[r2SCAN+rVV10] Tl(0001) on ZnO(11−20) (wurtzite structure) (remark: this method failed a lab check: a work of adhesion's change between two substrates): W_sep = 0.79 J/m^2, interfacial work of adhesion (bounded above by 2γ of the metal) = 0.79 J/m^2, wetting angle = 46 °